DFT results

formula; case; method; remark; result
clean rutile GeO2(110); ordered monolayer of the sulfonic acid C18H38O3S (R-SO3H → RSO3* + H*, R = octadecyl, H* on a surface anion), 3.74 molecules/nm², 2 per cell; r²SCAN+rVV10 on rev-vdW-DF2 geometries; "this kind of calculation missed its lab check; sensitive to the slab's thickness; such changes were mostly too negative"; surface-dipole contribution to the work function change on coating (vacuum-level step, no band bending) -1.26 eV
bare Ir(111) surface; ordered monolayer of the phosphonic acid C12H27O3P (R-PO(OH)2 → RPO3* + H2, R = dodecyl), 4.49 molecules/nm², 2 per cell; rev-vdW-DF2; "this kind of calculation missed its lab check; such changes were mostly too negative"; change in work function after coating (Δφ) -1.85 eV